crystal & space group & theory & volume [Å³ per atom] \\
\hline
orthorhombic Ta2Pd2GeSi & #26 & DFT-HSE06 & 15 \\